crystal  symmetry  system  method  EA [eV]  measured
Sc₂GaN₃  P3̄m1, no. 164  (101̄0)-oriented surface, 10.8 Å thick  rev-vdW-DF2  3.50  -
CdI2-type tin(IV) selenide  -  two-dimensional (2D) nanosheet, 2 layers thick  vdW-DF-cx  5.43  SnSe2 (P-3m1): electron affinity = 5.18 eV (n-type)
NaLaO2  I41/amd  (110) surface, 5.1 Å film  PBE+D3  1.92  -
AlN  Fm-3m  (110) surface, 5.7 Å film  DFT-HSE06  3.46  AlN (P63mc): electron affinity = 1.9 eV
anti-K2NiF4-type Ca₄Bi₂O  -  (100)-oriented surface, 4.7 Å thick  DFT-r2SCAN  2.48  -
corundum-type In2O3  R-3c  (0001) surface, 9.7 Å film  DFT-r2SCAN  4.87  In2O3 (Ia-3): electron affinity = 4.5 eV
3C-SiC  F-43m  (110) surface, 4.6 Å film, hydrogen-capped  DFT (LDA)  2.84  -
TaVO₅  P2₁/m, no. 11  (010)-oriented surface, 7.5 Å thick  DFT-PBE  4.98  -
CdSnTe₂  R3̄m, no. 166  (112̄0)-oriented surface, 4.4 Å thick  optB86b-vdW  4.25  -
rutile (titania)  -  (110)-oriented surface, 12.9 Å thick  DFT (LDA)  5.62  TiO2 (rutile, P42/mnm): electron affinity = 3.9 eV (approximate)
ordered AlP₀.₇₅As₀.₂₅  Cm, no. 8  (010)-oriented surface, 3.9 Å thick  DFT-r2SCAN  3.63  -
Sn₂Ge₄Se₃Te₃  Cm, no. 8  (010)-oriented surface, 18.8 Å thick  HSE06@PBE  3.98  -